Calculated properties

Within r2SCAN+rVV10, Nb3CsO8 (Cmcm) is found to have a calculated band gap of 3.03 eV.
Na2Ti2Sb2O (I4/mmm) was studied in r2SCAN meta-GGA, where its calculated band gap equals 0.00 eV.
Within r2SCAN meta-GGA, MgZrC3N6 (P6_322) is found to have a calculated band gap of 2.88 eV.
Within r2SCAN meta-GGA, LaNiSn (Pnma) is found to have a density of 7.81 g/cm³, an energy above competing phases of 3 meV/atom, a cohesive energy of 4.60 eV/atom and a states at Fermi level of 0.68 per eV per atom.
MgTi2O2(AsO4)2 (P21/c) was studied in r2SCAN meta-GGA, where its calculated band gap equals 3.77 eV.
Within r2SCAN meta-GGA, VTaH3 (Cmme) is found to have a density of 9.70 g/cm³, an energy above competing phases of 82 meV/atom, a cohesive energy of 4.10 eV/atom and a states at Fermi level of 0.35 per eV per atom.
Hf6PbSn (Pm-3) was studied in r2SCAN meta-GGA, where its density equals 13.27 g/cm³, its energy above competing phases equals 44 meV/atom, its cohesive energy equals 5.68 eV/atom and its states at Fermi level equals 1.04 per eV per atom.
K3NbSe4 (Pnma) was studied in r2SCAN+rVV10, where its density equals 3.43 g/cm³, its energy above competing phases equals -99 meV/atom and its cohesive energy equals 3.86 eV/atom.